Simulation summary

formula & space group & case & functional & result \\
\hline
trigonal Cl4 Sb4 Se3 Te1 & P3m1, trigonal & (0001) plane strained biaxially by -2.4%, remaining dimensions unchanged & BEEF-vdW & strain energy per atom 6.088 meV/atom; mean biaxial stress (tension positive) -1.331 GPa \\
alpha-AgSbS2 & C2/c, monoclinic & (100) plane strained biaxially by -2.4% & PBEsol & strain energy per atom 3.931 meV/atom; mean biaxial stress (tension positive) -1.094 GPa \\
tetragonal Au1 Cu1 In8 Ni2 & P422, tetragonal & +0.75% shear deformation between [001] and [110] & PET-MAD-S 1.6 (machine-learned potential) & strain energy per atom 0.046 meV/atom; shearing stress 0.091 GPa \\
Li3PO4 & Pnma & +3% biaxial strain in the (010) plane & PBEsol & strain energy per atom 6.192 meV/atom; mean biaxial stress (tension positive) 3.366 GPa \\
tetragonal Mo2 Ni1 & I4/mcm, tetragonal & (001) plane strained biaxially by +0.8% & EAM (force field) & strain energy per atom 2.600 meV/atom; mean biaxial stress (tension positive) 3.647 GPa \\
cubic Co7 W1 & Fm-3m, cubic & (001) plane strained biaxially by +2% & EAM (force field) & strain energy per atom 1.093 meV/atom; mean biaxial stress (tension positive) 0.579 GPa \\
WMo2S2Se2Te2 & P3m1 & -3% biaxial strain in the (0001) plane, other dimensions held & rVV10 & strain energy per atom 27.59 meV/atom; mean biaxial stress (tension positive) -6.805 GPa \\
NbCoNiAl & F-43m & -0.5% biaxial strain in the (001) plane & SevenNet-l3i5 (machine-learned potential) & strain energy per atom -0.034 meV/atom; mean biaxial stress (tension positive) 0.092 GPa \\
tetragonal Ag5 Cl4 F1 & I4/mmm, tetragonal & (001) plane strained biaxially by +2.4% & PET-OMAD-S (machine-learned potential) & strain energy per atom 3.649 meV/atom; mean biaxial stress (tension positive) 1.105 GPa \\
Cr3Si-type Mo3Al & - & (111) plane strained biaxially by +2.25%, remaining dimensions unchanged & EAM (force field) & strain energy per atom 25.20 meV/atom; mean biaxial stress (tension positive) 10.72 GPa \\
MnCo4Ga3 & Pmmm & +0.8% biaxial strain in the (100) plane & PET-OMat-S (machine-learned potential) & strain energy per atom 0.843 meV/atom; mean biaxial stress (tension positive) 1.385 GPa \\
SiSn & P-3m1 & -1% uniaxial strain along [11-20] & SG4 & strain energy per atom 0.867 meV/atom; uniaxial tensile stress (negative in compression) -1.037 GPa \\
PtCu3Al6 & P3m1 & +2.4% biaxial strain in the (0001) plane, other dimensions held & EAM (force field) & strain energy per atom 10.18 meV/atom; mean biaxial stress (tension positive) 3.815 GPa \\
triclinic ordered PtSe0.125S0.875 & P1, triclinic & [010] axis strained uniaxially by +1.6% & PBEsol & strain energy per atom 1.644 meV/atom; uniaxial tensile stress (negative in compression) 1.969 GPa \\
tetragonal ordered Ge0.5Si0.5O2 & P-421m, tetragonal & (100) plane strained biaxially by +1.6% & PBEsol & strain energy per atom 6.313 meV/atom; mean biaxial stress (tension positive) 7.628 GPa \\
scheelite SrWO4 & I41/a, tetragonal & +4.5% shear deformation between [001] and [100] & r2SCAN & strain energy per atom 3.245 meV/atom; shearing stress 1.544 GPa \\